Computed values

Na2Al2O(BO3)2 (Cm) was studied in r²SCAN+rVV10, where its bulk modulus equals 41 GPa.
Zr3Fe3Ga2Si (P-62m) was studied in PBE, where its bulk modulus equals 133 GPa.
Within PBE, Mg2VB6 (R-3m) is found to have a bulk modulus of 170 GPa.
BaZnSi (P63/mmc) was studied in r²SCAN+rVV10, where its bulk modulus equals 50 GPa.
NiPd3Pt2Si3 (Amm2) was studied in PBE, where its bulk modulus equals 188 GPa.
Within PBE, PdGa (P213) is found to have a bulk modulus of 129 GPa.
InGaS2 (P2/m) was studied in r2SCAN, where its bulk modulus equals 25 GPa.
Within PBE, Ti3Ta2Al15 (Fmmm) is found to have a bulk modulus of 117 GPa.
Within PBE, Ca2LaAl4B12 (P4/mmm) is found to have a bulk modulus of 113 GPa.
MgZr2H6 (P-3m1) was studied in PBE, where its bulk modulus equals 104 GPa.
Within r2SCAN, Lu2Zn17 (R-3m) is found to have a bulk modulus of 98 GPa.
Within r2SCAN, KCuZrS3 (Cmcm) is found to have a bulk modulus of 44 GPa.
Na5Au4O8F (C2/m) was studied in r2SCAN, where its bulk modulus equals 66 GPa.
Within r2SCAN, UWB4 (Cmmm) is found to have a bulk modulus of 240 GPa.
Within r2SCAN, Sc2CuAl3 (R-3m) is found to have a bulk modulus of 100 GPa.
Na6MgCl8 Suzuki phase was studied in r2SCAN, where its bulk modulus equals 24 GPa.